{"formula": "Ir2RhGa6", "sg": "P-3m1", "case": "neutral vacancy on the iridium sublattice (VIr), simulation box of 36 atoms", "xc": "GGA-PBEsol", "density of states within about 0.4 eV of the Fermi energy [states/eV per atom]": 0.428}
{"formula": "Zr3O", "sg": "P6322", "case": "bismuth incorporated on the zirconium sublattice (BiZr), substitution level 1/18", "xc": "HSE06 hybrid DFT", "energy of substitution [eV]": 1.00}
{"formula": "GeSi6C", "sg": "Amm2", "case": "neutral vacancy on the silicon sublattice (VSi) (next to 1 C), simulation box of 64 atoms", "xc": "r2SCAN meta-GGA", "remark": "doubtful: the result may have an error that comes from the set-up or the analysis", "mean outward relaxation of the nearest neighbours around the defect [angstrom]": 0.461}
{"formula": "Sr2Pd4Zn5", "sg": "Fmmm", "case": "cadmium incorporated on the zinc sublattice (CdZn) (site 3 of 3), substitution level 1/15", "xc": "GGA-PBEsol", "energy of substitution [eV]": 0.37}
{"formula": "Zr2TiNi(110) slab", "sg": "P4mm", "case": "film 8.7 angstroms in thickness", "xc": "AM05", "calculated band-gap energy [eV]": 0.00}
{"formula": "Mg4YPt5", "sg": "P4/mmm", "case": "(101) surface, 9.8 Å film", "xc": "GGA-PBEsol", "surface formation energy [J/m^2]": 1.69}
{"formula": "InGaAl2P4", "sg": "Pmm2", "xc": "r²SCAN+D3(BJ)-ATM", "calculated widest band gap in the vicinity of the Fermi level [eV]": 1.823, "calculated HOMO-LUMO gap [eV]": 1.823}
{"formula": "Ti2Co2Cu", "sg": "P4/mbm", "case": "(100) surface, 13.3 Å film", "xc": "vdW-DF3-opt1", "calculated band-gap energy [eV]": 0.00}
{"formula": "ScGeO", "sg": "P4/nmm", "xc": "HSE06 hybrid DFT", "density of states within about 0.2 eV of the Fermi energy [states/eV per atom]": 0.159}
{"formula": "Sr2ZnGeN", "sg": "P21/m", "xc": "GGA-PBEsol", "elastic Debye temperature θ_D [K]": 278.6}
{"formula": "In2Se", "sg": "P63/mmc", "case": "(0001) surface, 22.5 Å film", "xc": "HSEsol+SOC", "electron work function [eV]": 3.51}
{"formula": "PbCd2Te3", "sg": "Pmn21", "case": "tin incorporated on the lead sublattice (SnPb), substitution level 1/4", "xc": "HSE06 hybrid DFT", "calculated widest band gap in the vicinity of the Fermi level [eV]": 1.762, "calculated HOMO-LUMO gap [eV]": 1.762}
{"formula": "SrGa2O4", "sg": "Fd-3m", "xc": "r2SCAN meta-GGA", "formation energy from the elements [eV/atom]": -2.23}
{"formula": "USbTe", "sg": "P4/nmm", "xc": "DFT-LDA", "remark": "doubtful: it includes the strain energy of another functional's geometry", "formation energy from the elements [eV/atom]": -0.41}
{"formula": "Cd2HgZn3Se6", "sg": "Cm", "case": "neutral vacancy on the selenium sublattice (VSe) (next to 2 Cd and 2 Zn), simulation box of 36 atoms", "xc": "rMS-RPBEl", "calculated widest band gap in the vicinity of the Fermi level [eV]": 1.156, "calculated HOMO-LUMO gap [eV]": 1.156}
{"formula": "CaZnGe", "sg": "P63/mmc", "case": "neutral vacancy on the germanium sublattice (VGe), simulation box of 24 atoms", "xc": "HSE06 hybrid DFT", "density of states within about 0.4 eV of the Fermi energy [states/eV per atom]": 0.270}